* Pb4MgSe3Te2 (space group R-3m): PBEsol (remark: doubtful: the gap is so narrow that the bands may be inverted) mean electron mass 0.19 m_e
* CsHgSbCl$_6$ (space group P312, #149): r2SCAN mean electron mass 1.34 m_e
* BeCN$_2$ (space group I$\bar{4}$2d, #122): HSE06 mean electron mass 0.85 m_e
* C$_2$H$_{12}$Ga$_2$N$_2$ (space group P2$_1$/c, #14): HSE06+D3(BJ) mean electron mass 1.17 m_e
* InGa$_3$Al$_4$N$_8$ (space group P3m1, #156), uniaxially strained by +1.5% along [0001]: HSE06 mean electron mass 0.35 m_e
* Sc2GeO5 (space group C2/c), +2% uniaxial strain along [010], other dimensions held: WC mean electron mass 0.92 m_e
* SiO$_2$ (silicon dioxide) (space group P6$_3$22, #182), uniaxially strained by -2% along [1$\bar{1}$00]: TM mean electron mass 0.58 m_e; vs expt.: SiO2 (amorphous): electron mass 0.5 m_e (film, tunnelling effective mass, thermally grown thin oxide, Fowler-Nordheim tunnelling)
* CdBi$_2$S$_4$ (space group R$\bar{3}$m, #166), uniaxially strained by -1.5% along [1$\bar{1}$00]: HSE06+D3 mean electron mass 0.24 m_e